When Nb substituting for Au (next to 10 Au and 2 Sn) in Au5Sn (R32) (1 in 20) is calculated with PBEsol, the energy of substitution is 0.16 eV. We ran r2SCAN on $\mathrm{Cu_{Zn}}$ (site 1 of 2) in Zn$_3$HgS$_4$ (Pmn2$_1$) (1 in 12) and found that its a-axis lattice constant is 7.713 Å, its lattice parameter b is 6.753 Å, its c-axis length is 6.411 Å, its average distance from the dopant site to its 4 nearest neighbors is 2.291 Å and its per-atom volume change ΔV/V$_0$ is -0.609 %. We ran WC on $\mathrm{Cd_{Ga}}$ (site 3 of 3) in Ga$_5$InP$_6$ (Pmm2) (1 in 10) and found that its calculated largest energy gap near the Fermi level is 0.964 eV and its calculated ε(lowest unoccupied) − ε(highest occupied) is 0.000 eV. We ran r2SCAN on Sr3IrC3P2N (Pm) and found that its mean interatomic distance between iridium and its 3 nearest neighbouring atoms is 1.875 Å.